formula & space group & functional & E_surf [J m-2] \\
\hline
(102)-oriented ferric phosphate surface & No. 61 & r2SCAN+U & 0.48 \\